Computed values

crystal & space group & case & theory & result \\
\hline
PbSnTe$_{2}$ & R3m & under uniaxial strain of +2.4% in the [1$\bar{1}$00] direction, other dimensions fixed & LDA & min. optical phonon freq. at Γ (imag. as negative) 46.25 cm⁻¹ \\
Y$_{4}$Se$_{3}$SCl$_{4}$ & Fmm2 & under +2.25% shear between [100] and [001] & HSE06+D3(BJ) & min. optical phonon freq. at Γ (imag. as negative) 59.96 cm⁻¹ \\
Fr$_{2}$RbBiH$_{5}$F & I4mm & - & GGA-PBEsol & volume 23.3 Å³ per atom \\
Cd5SeTe4 & R3m & -2% biaxial strain in the (0001) plane & GGA-PBEsol & volume 32.2 Å³ per atom \\